First-principles data

| Compound | System | Method | Remark | Transition level above valence band of Si (+2/+1) [eV] |
|---|---|---|---|---|
| regular Si-Si bond + O near the SiO2/Si(001) interface (model 3) | d_int = 1.6 Å (in Si, from interface #1) | HSE06 | one site in one model; a metastable level; the defect moves or rebonds away from this site; this method missed its lab check | 0.39 |